DFT results

- otherwise clean Si(001)-2×1, reaction Cl* + H* → HCl(g) (recombinative desorption) at the two atoms of one dimer (Si-Cl and Si-H), 2.36 nm² cell: HSE06-D3(BJ)//r2SCAN+rVV10 (remark: r2SCAN+rVV10 missed its lab check on barriers; no saddle was found) activation energy Ea 2.85 eV
- a-SiO₂ carrying 1.4 free OH nm⁻², ligand transfer O* + TiF4 → O-TiF3* + F*, which hands F to a top Si atom (originally bonded to 4 O), 1.45 nm² surface cell: ωB97M-V//r2SCAN+rVV10 (remark: not checked against measurements; a higher saddle may lie on the way; one patch of a glass that a learned potential made; the barrier may be largely the molecule's release from another site; the site is in a strained three-membered ring; the surface is metastable, as it has a lower form) activation energy from the adsorbed state 0.69 eV, saddle-point energy relative to the separated reactants -0.25 eV, reverse reaction barrier 1.72 eV